Calculated properties

Calculations on Sc6Ru5Sn (space group Immm) with r²SCAN yield an interband ε2 (3 eV) of 15 and an interband ε2 (5 eV) of 12.

Calculations on Hf$_4$Pd (space group I4/mmm, No. 139) with r²SCAN yield an electrons per atom (filled shells, Hf 5d) of 3.0, a band centre from the Fermi level (filled shells, Hf 5d) of -1.70 eV, an electrons per atom (filled shells, Pd 4d) of 9.2 and a band centre from the Fermi level (filled shells, Pd 4d) of -3.87 eV.